Simulation summary

## the reaction CHNH2* → CHNH* + H* on Si-terminated Mo3Si(110)
r²SCAN+rVV10//rev-vdW-DF2 results
remark: the same calculation in rev-vdW-DF2 missed its lab check
reaction barrier measured from the adsorbed reactant: 1.28 eV

## dissociation of adsorbed Co(CH2CHCH2)(CO)3 into adsorbed Co(CO)3 and CH2CHCH2 on the Si-terminated CoSi2(111) surface
RPBE//rev-vdW-DF2 results
remark: an adsorbed state has a lower form, perhaps behind a barrier; DFT didn't follow the whole path; the reactant is unbound in this method, so this means little
reaction barrier measured from the adsorbed reactant: 1.08 eV

## loss of one H atom from adsorbed CH3C(CH)CHC(CH)CH3 to the Ru(10-15) surface, leaving CH3C(C)CHC(CH)CH3* and H*
rev-vdW-DF2 results
remark: this method missed its lab check
reaction barrier measured from the adsorbed reactant: 0.25 eV

## the reaction Ti(HCl)(NH2)* → Ti(NH2)* + HCl* on N/Ti-terminated TiN(100)
RPBE//rev-vdW-DF2 results
remark: freeing the products takes more than this barrier; a reactant or product has no intact minimum
reaction barrier measured from the adsorbed reactant: 0.34 eV

## the reaction SiClI* → SiCl* + I* on Si-terminated NbSi2(10-12)
r²SCAN+rVV10//rev-vdW-DF2 results
remark: the same calculation in rev-vdW-DF2 missed its lab check; the saddle has no imaginary mode on a rigid slab; the surface itself rearranges; the top lies below the separated reactants or products
reaction barrier measured from the adsorbed reactant: -0.15 eV

## loss of one F atom from adsorbed SiF(CH3)3 to the Ir(111) surface, leaving Si(CH3)3* and F*
rev-vdW-DF2 results
remark: this method missed its lab check
reaction barrier measured from the adsorbed reactant: 1.17 eV
ETS − E(gas-phase reactant): 0.75 eV

## decomposition of adsorbed MoOBr2 to adsorbed MoBr2 and adsorbed O on the silicon-terminated (10-11) face of hexagonal MoSi2
rev-vdW-DF2 results
remark: this method missed its lab check
reaction barrier measured from the adsorbed reactant: 1.17 eV

## the reaction CH2CHCH2* → CH2CHCH* + H* on Si-terminated MnP-type RhSi(011) (axes b < a < c)
optB88-vdW//rev-vdW-DF2 results
remark: the same calculation in rev-vdW-DF2 missed its lab check
reaction barrier measured from the adsorbed reactant: 0.97 eV

## the reaction SiH3CH3* → CH3* + SiH3* on Si-terminated IrSi(011) (axes b < a < c) precovered with 3.2 (Cp) per nm², 1.57 nm² cell
r²SCAN+rVV10//rev-vdW-DF2 results
remark: the same calculation in rev-vdW-DF2 missed its lab check on clean surfaces' barriers; only an estimate, as no saddle converged
reaction barrier measured from the adsorbed reactant: 1.76 eV
reverse reaction barrier with respect to separately adsorbed products: 3.20 eV
ETS − E(gas-phase reactant): 1.45 eV

## surface reaction AlH(CH3)2Cl_ads → AlH(CH3)2_ads + Cl_ads on RhAl(110), Al/Rh termination
rev-vdW-DF2 results
remark: this method missed its lab check; a bond is so stretched that an adsorbate may be little more than its pieces; the barrier may be far too high, as the path may not begin at the reactant's lowest pose; only an estimate, as no saddle converged
reaction barrier measured from the adsorbed reactant: 0.26 eV

## loss of one F atom from adsorbed CF3C(O)CC(CF)O to the Cu(111) surface, leaving CF2C(O)CC(CF)O* and F*
r²SCAN+rVV10//rev-vdW-DF2 results
remark: the same calculation in rev-vdW-DF2 missed its lab check
reaction barrier measured from the adsorbed reactant: 0.79 eV

## loss of one H atom from adsorbed CH2CHC to the Mo(321) surface, leaving CHCHC* and H*
optB88-vdW//rev-vdW-DF2 results
remark: the same calculation in rev-vdW-DF2 missed its lab check
reaction barrier measured from the adsorbed reactant: 0.61 eV

## loss of one H atom from adsorbed CH3CH(CH2)OH to the Co(0001) surface, leaving CH3CH(CH)OH* and H*
rev-vdW-DF2 results
remark: this method missed its lab check
reaction barrier measured from the adsorbed reactant: 0.42 eV

## the reaction Pt(PF3)2* → Pt(PF3)* + PF3* on Si-terminated PtSi(011) (axes b < a < c)
optB88-vdW//rev-vdW-DF2 results
remark: the same calculation in rev-vdW-DF2 missed its lab check
reaction barrier measured from the adsorbed reactant: 0.85 eV

## the reaction CHOH* → COH* + H* on Co/Si-terminated CoSi(100)
rev-vdW-DF2 results
remark: this method missed its lab check
reaction barrier measured from the adsorbed reactant: 0.73 eV

## the reaction CH2NH* → CH2* + NH* on Ni/Si-terminated NiSi(010) (axes b < a < c)
r²SCAN+rVV10//rev-vdW-DF2 results
remark: the same calculation in rev-vdW-DF2 missed its lab check
reaction barrier measured from the adsorbed reactant: 1.91 eV
ETS − E(gas-phase reactant): -0.96 eV

## the reaction COOH* → CO* + OH* on W(110)
optB88-vdW//rev-vdW-DF2 results
remark: the same calculation in rev-vdW-DF2 missed its lab check
reaction barrier measured from the adsorbed reactant: 0.33 eV

## RuF4(ads) → RuF3(ads) + F(ads) on RuAl(100) (Al termination, I precoverage 4.7 nm⁻²), A = 1.07 nm²
r²SCAN+rVV10//rev-vdW-DF2 results
remark: the same calculation in rev-vdW-DF2 missed its lab check on clean surfaces' barriers; the layer rearranges into a higher form than its reference, and a lower one may exist
reaction barrier measured from the adsorbed reactant: 0.95 eV
reverse reaction barrier with respect to separately adsorbed products: 1.74 eV
transition-state destabilisation relative to the clean surface, both energies referenced to the gas (positive = less stable): 1.55 eV

## breakup of surface-bound SiH2I into surface-bound SiHI and H fragments on (021)-oriented, Si-terminated C49 TiSi2 (crystal axes chosen so that a < c < b)
RPBE//rev-vdW-DF2 results
reaction barrier measured from the adsorbed reactant: 0.62 eV

## CH3OH* dissociation to CH3O* + H* on CO/Rh(111) with 6.0 CO species/nm², A = 1.01 nm²
RPBE//rev-vdW-DF2 results
reaction barrier measured from the adsorbed reactant: 1.19 eV
reverse reaction barrier with respect to separately adsorbed products: 1.01 eV
transition-state destabilisation relative to the clean surface, both energies referenced to the gas (positive = less stable): 0.04 eV

## reaction Ru(CH2C(CH)CH2)* → Ru* + CH2C(CH)CH2* on Ru/Si-terminated CsCl-type RuSi(110)
RPBE//rev-vdW-DF2 results
reaction barrier measured from the adsorbed reactant: 1.80 eV

## dissociation of adsorbed C2H5 into adsorbed CH3 and CH2 on the Si-terminated TaSi2(10-12) surface
RPBE//rev-vdW-DF2 results
reaction barrier measured from the adsorbed reactant: 1.82 eV

## loss of one Cl atom from adsorbed AlBrCl to the surface, forming AlBr* and Cl*, on Al-terminated Al3Ti(110)
optB88-vdW//rev-vdW-DF2 results
remark: the same calculation in rev-vdW-DF2 missed its lab check
reaction barrier measured from the adsorbed reactant: 0.38 eV

## iodine abstraction from adsorbed Al(CH3CH(CH2)CH3)3I by the aluminum-terminated (110) face of gamma-TiAl to leave Al(CH3CH(CH2)CH3)3 and I on the surface
RPBE//rev-vdW-DF2 results
remark: the top lies below the separated reactants or products
reaction barrier measured from the adsorbed reactant: 0.29 eV

## elementary step cyclo[CH(SiCl3)CHCHCHCH]_ads → Cp_ads + SiCl3_ads at the silicon-terminated NiSi2(111) surface
RPBE//rev-vdW-DF2 results
reaction barrier measured from the adsorbed reactant: 1.56 eV
ETS − E(gas-phase reactant): 1.38 eV

## reaction Ni(cyclo[C(CHCH3)CHCHCHCH])* → Ni* + cyclo[C(CHCH3)CHCHCHCH]* on Ni-terminated δ-Ni2Si(100) (axes b < a < c)
optB88-vdW//rev-vdW-DF2 results
remark: the same calculation in rev-vdW-DF2 missed its lab check
reaction barrier measured from the adsorbed reactant: 0.91 eV

## loss of one H atom from adsorbed C2H5 to the Ni(111) surface, leaving CH3CH* and H*
RPBE//rev-vdW-DF2 results
reaction barrier measured from the adsorbed reactant: 0.48 eV

## cleavage of the acetylacetonate ligand from adsorbed AlH2(acac) on Al/Sc-terminated Al3Sc(111) (both fragments remaining adsorbed), acac: acetylacetonate
optB88-vdW//rev-vdW-DF2 results
remark: the same calculation in rev-vdW-DF2 missed its lab check
reaction barrier measured from the adsorbed reactant: 0.33 eV
ETS − E(gas-phase reactant): -1.51 eV

## the reaction CH3C(CH2)(CH3)NH2* → CH3C(CH2)2NH2* + H* on Mo/N-terminated β-Mo2N(001)
r²SCAN+rVV10//rev-vdW-DF2 results
remark: the same calculation in rev-vdW-DF2 missed its lab check
reaction barrier measured from the adsorbed reactant: 0.66 eV

## the reaction CHOH* → HCO* + H* on Al/Co-terminated CoAl(110)
RPBE//rev-vdW-DF2 results
reaction barrier measured from the adsorbed reactant: 0.50 eV

## the reaction CO2* → CO* + O* on Si-terminated Mo5Si3(110)
r²SCAN+rVV10//rev-vdW-DF2 results
remark: the same calculation in rev-vdW-DF2 missed its lab check
reaction barrier measured from the adsorbed reactant: 0.59 eV
ETS − E(gas-phase reactant): -0.12 eV

## surface reaction CH3CH2CH2CH3_ads → CH3CH2CH2CH2_ads + H_ads on IrAl(110), Al/Ir termination
optB88-vdW//rev-vdW-DF2 results
remark: the same calculation in rev-vdW-DF2 missed its lab check
reaction barrier measured from the adsorbed reactant: 0.76 eV
ETS − E(gas-phase reactant): 0.26 eV